Computed values

According to r²SCAN+rVV10, orthorhombic Sr3AsO (Cmcm) has an As 4s electron count per atom (filled states) of 1.8, a centroid of the occupied As 4s PDOS (EF = 0) of -10.09 eV, an As 4p electron count per atom (filled states) of 4.9, a centroid of the occupied As 4p PDOS (EF = 0) of -2.03 eV, an O 2p electron count per atom (filled states) of 5.4 and a centroid of the occupied O 2p PDOS (EF = 0) of -3.86 eV. At the r²SCAN+rVV10 level, orthorhombic Ba2YSb2 (Ibam) shows a Ba 5p electron count per atom (filled states) of 6.0, a centroid of the occupied Ba 5p PDOS (EF = 0) of -14.74 eV, an Y 4d electron count per atom (filled states) of 2.2, a Sb 5s electron count per atom (filled states) of 1.7, a centroid of the occupied Sb 5s PDOS (EF = 0) of -9.36 eV and a Sb 5p electron count per atom (filled states) of 4.5. According to r²SCAN, tetragonal Sr2MgPt4Si3 (P-4m2) has a Pt 5d electron count per atom (filled states) of 9.2, a centroid of the occupied Pt 5d PDOS (EF = 0) of -3.89 eV, a Si 3p electron count per atom (filled states) of 3.1 and a centroid of the occupied Si 3p PDOS (EF = 0) of -3.72 eV. According to r²SCAN, CeHPo (P-6m2) has a Ce 5d electron count per atom (filled states) of 2.0, a centroid of the occupied Ce 5d PDOS (E_VBM = 0) of -2.76 eV, a Ce 4f electron count per atom (filled states) of 1.2, a centroid of the occupied Ce 4f PDOS (E_VBM = 0) of -0.29 eV, a H 1s electron count per atom (filled states) of 1.2 and a centroid of the occupied H 1s PDOS (E_VBM = 0) of -3.43 eV. According to r²SCAN, tetragonal Co6AlGe (P4/mmm) has a Co 3d electron count per atom (filled states) of 7.8, a centroid of the occupied Co 3d PDOS (EF = 0) of -2.74 eV, an Al 3p electron count per atom (filled states) of 2.6, a centroid of the occupied Al 3p PDOS (EF = 0) of -4.36 eV, a Ge 4s electron count per atom (filled states) of 1.5 and a centroid of the occupied Ge 4s PDOS (EF = 0) of -10.14 eV. At the r²SCAN level, tetragonal TaZnGaAl (I-4m2) shows a Ta 5d electron count per atom (filled states) of 4.5, a centroid of the occupied Ta 5d PDOS (EF = 0) of -2.07 eV, a Zn 3d electron count per atom (filled states) of 9.9, a centroid of the occupied Zn 3d PDOS (EF = 0) of -7.31 eV, a Ga 4s electron count per atom (filled states) of 1.1 and a centroid of the occupied Ga 4s PDOS (EF = 0) of -6.72 eV. According to r²SCAN, MgIrPdGa (Pmmm) has a Ga 4p electron count per atom (filled states) of 2.4 and a centroid of the occupied Ga 4p PDOS (EF = 0) of -4.38 eV. At the r²SCAN level, cubic Mo (Pm-3n) shows a Mo 4d electron count per atom (filled states) of 5.1 and a centroid of the occupied Mo 4d PDOS (EF = 0) of -2.68 eV. According to r²SCAN+rVV10, orthorhombic Rb4Zn7As7 (Cmcm) has an As 4p electron count per atom (filled states) of 4.5 and a centroid of the occupied As 4p PDOS (EF = 0) of -2.46 eV. According to r²SCAN+U, monoclinic PbFePuO5 (C2/c) has a Pu 6d electron count per atom (filled states) of 1.6, a centroid of the occupied Pu 6d PDOS (E_VBM = 0) of -3.72 eV, a Pu 5f electron count per atom (filled states) of 4.6, a centroid of the occupied Pu 5f PDOS (E_VBM = 0) of -1.85 eV, an O 2p electron count per atom (filled states) of 4.8 and a centroid of the occupied O 2p PDOS (E_VBM = 0) of -2.53 eV. According to r²SCAN, tetragonal ScFe4P2 (P4_2/mnm) has a Sc 3d electron count per atom (filled states) of 2.0, a centroid of the occupied Sc 3d PDOS (EF = 0) of -2.48 eV, a Fe 3d electron count per atom (filled states) of 6.8, a centroid of the occupied Fe 3d PDOS (EF = 0) of -2.84 eV, a P 3p electron count per atom (filled states) of 4.0 and a centroid of the occupied P 3p PDOS (EF = 0) of -4.96 eV. At the r²SCAN level, orthorhombic Y2Ir2Al (Immm) shows an Y 4d electron count per atom (filled states) of 2.0, a centroid of the occupied Y 4d PDOS (EF = 0) of -2.80 eV, an Ir 5d electron count per atom (filled states) of 8.2, a centroid of the occupied Ir 5d PDOS (EF = 0) of -2.83 eV, an Al 3p electron count per atom (filled states) of 2.2 and a centroid of the occupied Al 3p PDOS (EF = 0) of -3.42 eV.